Computed values

ordered Sc₀.₇₅Al₀.₂₅N (I4/mmm, tetragonal), (001) biaxial strain, ε = -0.5%; GGA-PBEsol; energy relative to the unstrained cell: 0.820 meV/atom; mean in-plane stress, positive in tension: -2.287 GPa
ordered GeS₀.₅Te₀.₅ (Pm, monoclinic), [001]–[010] shear strain: +3%; DFT-LDA; energy relative to the unstrained cell: 0.811 meV/atom; shear stress: 0.363 GPa
RuFe3C4 (R3), +2.25% shear strain between [11-20] and [1-100]; GGA-PBEsol; energy relative to the unstrained cell: 1.930 meV/atom; shear stress: 3.106 GPa
WNb₃C₂ (Cm, monoclinic), -0.5% axial strain in the [001] direction; PET-OMat-S (machine-learned potential); energy relative to the unstrained cell: 0.345 meV/atom; uniaxial stress, positive in tension: -1.582 GPa
Ag (C2/m), +2.4% biaxial strain in the (001) plane, other dimensions held; CHGNet 0.3.0 (machine-learned potential); energy relative to the unstrained cell: 9.964 meV/atom; mean in-plane stress, positive in tension: 3.312 GPa
TiMoCo6 (P-6m2), +1.2% biaxial strain in the (0001) plane; EAM (force field); energy relative to the unstrained cell: 3.257 meV/atom; mean in-plane stress, positive in tension: 3.380 GPa
Al3PAs2 (P3m1), +1.5% biaxial strain in the (11-20) plane, other dimensions held; PET-MAD-S 1.6 (machine-learned potential); energy relative to the unstrained cell: 5.357 meV/atom; mean in-plane stress, positive in tension: 2.495 GPa
HfZrTi2O8 (Pm), +1% biaxial strain in the (001) plane; GGA-PBE; energy relative to the unstrained cell: 1.967 meV/atom; mean in-plane stress, positive in tension: 2.868 GPa
Na2SiO3 (Cmc21), -2.4% biaxial strain in the (010) plane; PBEsol+D3; energy relative to the unstrained cell: 5.014 meV/atom; mean in-plane stress, positive in tension: -2.757 GPa
ScGaAlN3 (I4mm), -3% biaxial strain in the (001) plane, other dimensions held; CHGNet 0.3.0+D3(BJ) (machine-learned potential); energy relative to the unstrained cell: 26.26 meV/atom; mean in-plane stress, positive in tension: -16.23 GPa
NiIr₇ (C2/m, monoclinic), (100) biaxial strain, ε = -1.2%; GFN1-xTB (tight binding); energy relative to the unstrained cell: 4.026 meV/atom; mean in-plane stress, positive in tension: -4.392 GPa
CaF2-type cobalt disilicide, +1.6% biaxial strain in (110), no Poisson relaxation; GFN1-xTB (tight binding); energy relative to the unstrained cell: 7.950 meV/atom; mean in-plane stress, positive in tension: 5.443 GPa